DFT results

The (001) surface plane of cubic titanium arsenide (space group P2₁3) (5.0 Å film) was studied in MACE-MPA-0 (machine-learned potential), where its specific surface energy equals 0.39 J m⁻².
Within r2SCAN+D3(BJ)-ATM, the (112̄0) surface plane of rhombohedral InAl₃As₂Sb₂ (space group R3m) (6.4 Å film) is found to have a specific surface energy of 0.77 J m⁻².